Calculations on rhombohedral potassium tantalum niobium oxide (K2TaNbO6) (R3m, rhombohedral) (2 + 2 superlattice) with DFT (PBEsol) yield a cell volume per atom of 13 Å3/atom. Calculations on KNaTe (P4/nmm) with hybrid DFT (HSE06) yield a 50th-percentile optical transition energy of 5.693 eV. Calculations on tetragonal intermetallic BaGa3Al (I4mm, tetragonal) with optB88-vdW yield an electronic density of states near the Fermi level (within about 0.4 eV) of 0.299 states/eV per atom. With DFT (r2SCAN), we obtain for monoclinic PbCaLi4P2H2 (C2/m, monoclinic) (2 + 2 superlattice) a formation energy per atom of -0.6 eV atom⁻¹. With PET-OMat-S (machine-learned potential), we obtain for monoclinic intermetallic AgPtCu2 (P2/c, monoclinic) (2 + 2 superlattice) a cell volume per atom of 14 Å3/atom. Calculations on rhombohedral NbS2H (R3m, rhombohedral) with DFT-LDA yield a cell volume per atom of 14 Å3/atom. With RPA@PBEsol, we obtain for tetragonal intermetallic Co3Ga (I4/mmm, tetragonal) (remark: doubtful: it includes the strain energy of another functional's geometry) a formation energy per atom of -0.1 eV atom⁻¹. With SOGGA, we obtain for orthorhombic Ge2AsP (Amm2, orthorhombic) (1 + 1 superlattice) a formation energy per atom of 0.0 eV atom⁻¹. Calculations on trigonal hafnium vanadium telluride (HfVTe4) (P-3m1, trigonal) (1 + 1 superlattice) with rVV10 yield a c13 of 19.35 GPa, a c33 of 43.17 GPa, a c44 of 15.04 GPa, a maximum spin magnetic moment on a single atom of 1.505 μ_B and a νH of 0.307. With DFT (PBEsol), we obtain for rhombohedral intermetallic Ir3Rh3Sn2 (R-3m, rhombohedral) (2 + 2 superlattice) a formation energy per atom of -0.1 eV atom⁻¹. With DFT (PBEsol), we obtain for tetragonal intermetallic TaNbMn2Ni4 (P4/nmm, tetragonal) (2 + 2 superlattice) an electronic density of states near the Fermi level (within about 0.4 eV) of 0.809 states/eV per atom, a spin polarization around the Fermi energy of -16.28 % and a maximum spin magnetic moment on a single atom of 2.039 μ_B. Calculations on orthorhombic intermetallic ScCu2 (Imma, orthorhombic) with DFT (PBEsol) yield a formation energy per atom of -0.2 eV atom⁻¹.